Computed values

Compound  System  Functional  Remark  Result
Σ = 9 (221)[1-10] symmetrical tilt boundary in fcc Ag  loaded normal to the GB at 0 K, lateral dimensions fixed, 80-site bicrystal, minimum width 5.8 Å, GB spacing 14 Å, 450 eV cutoff, strain relative to the clean bicrystal length, tension positive  GGA-PBEsol  a rearranged structure's, as it has already given way in part  normal component of stress at 12% extension 8.4 GPa; normal component of stress at 15% extension 9.1 GPa; normal component of stress at 16.5% extension 9.6 GPa; normal component of stress at 17.25% extension 9.8 GPa
substitutional Mn at the Σ5(210)[001] symmetric tilt grain boundary in fcc Cu  1 Mn/(0.14 nm² GB), tension ⊥ GB, T = 0 K, fixed lateral cell, 30-site bicrystal, min. width 3.6 Å, GB–GB distance 12 Å, ε vs. clean bicrystal length, tension > 0  RPBE  not fully relaxed  normal component of stress at 23.25% extension 9.8 GPa; normal component of stress at 24% extension 10.5 GPa